First-principles data

Crystal  Space group  Case  measured  Method  Result
Cd2CeBa2As4  R-3m  temperature: 600, bands: hse06, carriers: holes, doping: 19  -  AMSET without the carriers' screening of phonons (r2SCAN's bands fitted to HSE06's, with spin-orbit coupling)  mobility of holes at 600 K by AMSET 23 cm²/(V s); mobility of holes at 600 K by AMSET along the second-best axis 28 cm²/(V s); share of polar phonons in the pure crystal's scattering of holes at 600 K 97 %; rate at which polar phonons scatter holes in the pure crystal at 600 K 123.9 per ps; mobility with 10¹⁹ holes per cm³ at 600 K by AMSET 20 cm²/(V s); conductivity with 10¹⁹ holes per cm³ at 600 K by AMSET 32 S/cm
Cu4SrBaO8  Cmmm  -  -  hybrid DFT (HSE06)  calculated least direct gap 2.99 eV; density 4.82 g/cm³; energy above competing phases 13 meV/atom
La9Sc7O24  P-1  -  -  DFT (r2SCAN)  shear modulus 73 GPa; Young's modulus 189 GPa
WSiO5  P4/n  -  -  DFT (r2SCAN)  formation energy -2.59 eV per atom
AlSi6As  P3m1  -  -  Boltzmann transport at a constant relaxation time (r2SCAN's bands fitted to HSE06's, with spin-orbit coupling)  peak power factor with electrons at 300 K for 10 fs 11.5 μW/(cm K²); peak power factor with electrons at 300 K for 10 fs along the best axis 17.3 μW/(cm K²); peak power factor with holes at 300 K for 10 fs 5.1 μW/(cm K²); peak power factor with holes at 300 K for 10 fs along the best axis 8.0 μW/(cm K²); Seebeck coefficient without doping at 300 K -226 μV/K; conductivity mass with 10²⁰ electrons per cm³ at 300 K 0.37 mₑ
SnHfGeS4  Pnma  (001) facet  -  r2SCAN+rVV10  surface energy 0.34 J/m²
AlCo3O6  R3  -  -  DFT (r2SCAN)  electronic permittivity by r2SCAN 8.86
BiLa3Se3  Pm-3m  temperature: 300, grain: 50  -  Boltzmann equation in PET-MAD, on a structure that the potential relaxed and DFT didn't  mean width of the phonons, as a share of their frequency, at 300 K by the Boltzmann equation in a learned potential 14.53 %
TiPtSi  F-43m  -  -  r2SCANh  calculated least direct gap 2.65 eV; density 8.98 g/cm³; energy above competing phases -137 meV/atom
BaS7  C2  element: Ba  -  r2SCAN, harmonic  root-mean-square displacement of Ba along one axis at 298 K by r2SCAN 0.166 Å
Sc3SrTe6  C2/m  (131) facet  -  DFT (PBEsol)  surface energy 0.40 J/m²
tetragonal dimolybdenum boride  I4/mcm  -  density 9.31 g/cm³ (tetragonal, theoretical density)  DFT (r2SCAN)  density 9.24 g/cm³; energy above competing phases 21 meV/atom; cohesive energy 6.13 eV/atom; states at Fermi level 0.66 per eV per atom
AlYLa2Te6  Cmc21  -  -  hybrid DFT (HSE06)  calculated least direct gap 1.76 eV
Ga2CaGeN4  Pmn21  temperature: 300  -  Boltzmann equation in PET-MAD, on a structure that the potential relaxed and DFT didn't  share of the lattice thermal conductivity that is tunnelling between modes at 300 K by the Boltzmann equation in a learned potential 0.87 %; share of the heat-carrying phonons' scattering that is by four-phonon collisions at 300 K by the Boltzmann equation in a learned potential 3.1 %; free path beyond which half of the heat is carried at 300 K by the Boltzmann equation in a learned potential 127.0 nm; lattice thermal conductivity along a at 300 K by the Boltzmann equation in a learned potential 27.31 W/(m K); lattice thermal conductivity along b at 300 K by the Boltzmann equation in a learned potential 19.83 W/(m K); lattice thermal conductivity along c at 300 K by the Boltzmann equation in a learned potential 31.17 W/(m K)
Cu3Ti  Pmmn  -  -  DFT (r2SCAN)  bulk modulus 159 GPa
copper tantalum telluride (Cu3TaTe4)  P-43m  temperature: 300  -  Boltzmann equation in PET-MAD, on a structure that the potential relaxed and DFT didn't  mean lattice thermal conductivity at 300 K by the Boltzmann equation in a learned potential 5.80 W/(m K); lattice thermal conductivity in its best direction at 300 K by the Boltzmann equation in a learned potential 5.80 W/(m K); lattice thermal conductivity in its worst direction at 300 K by the Boltzmann equation in a learned potential 5.80 W/(m K); ratio of the best direction's lattice thermal conductivity to the worst's at 300 K by the Boltzmann equation in a learned potential 1.00; mean lattice thermal conductivity with one isotope of each element at 300 K by the Boltzmann equation in a learned potential 5.88 W/(m K); mean width of the phonons, as a share of their frequency, at 300 K by the Boltzmann equation in a learned potential 1.36 %